compound  system  theory  remark  result
Si(100)-(2×1) with coadsorbed OH and H (one pair per dimer, all OH along one edge of the dimer row)  band of the rock of CH2 bonded to C and N (mixed with the rock of CH3 bonded to C; rock of CH3 bonded to N; the higher in wavenumber of 2 such; one mode per cell) at the reacting site after the step O-H* + Hf(NEtMe)4 → O-Hf(NEtMe)3* + HNEtMe, lateral cell size 1.2 nm²  DFT (PBEsol)  the product may have lower forms  harmonic wavenumber 1110 cm-1
4H-SiC  Sc$_{\mathrm{Si}}$–C$_{\mathrm{i}}$, 4H polytype, charge -1, Cs symmetry, local vibrational mode: the 2nd highest of 3, mainly a stretch of Si-C  DFT (r2SCAN)  may lie within the host's longitudinal optical band  harmonic wavenumber 986 cm-1; harmonic wavenumber (¹³C in place of ¹²C at the defect's C) 972 cm-1